Simulation summary

Crystal & System & Functional & Result \\
\hline
γ-gallium selenide & uniaxial [1-100] strain of -1% & SevenNet-l3i5+D3(BJ) (machine-learned potential) & strain-induced change in total energy 0.523 meV atom⁻¹; uniaxial stress (tension positive) -0.684 GPa \\
SrSi2-type barium disilicide & (001) biaxial strain, ε = -1.2% & SOGGA & strain-induced change in total energy 2.133 meV atom⁻¹; average in-plane stress (σ_xx + σ_yy)/2 (tensile > 0) -1.137 GPa \\